PBEsol gives a (0 1 0)-oriented monoclinic MgTl$_{2}$Cl$_{4}$ surface in C2/m, No. 12 (9.5 Å film) an ionization energy of 6.5 eV. r2SCAN gives the (11-20) surface of ScInS2 in R-3m (7.4 Å film) an ionization energy of 4.8 eV.